r²SCAN on r²SCAN+rVV10 geometries run on clean (111) surface of copper, surface Cu atom (bonded to H and 9 Cu; level with the adsorbate-free surface's top heavy atom; one of 2 alike) beside the adsorbed product of the step N2H4 → NHNH2* + H* (N2H4 dissociates at a bond to H), coverage 1.14 per nm² (remark: the product may have lower forms) finished: Bader charge of Cu (ground state) = 0.06 e, Bader charge of Cu (with the core hole, counting its charge) = 0.54 e